[HISS] VCa3N3(001) in Cmcm, 10.0 Å slab: computed direct gap E_g,dir = 1.613 eV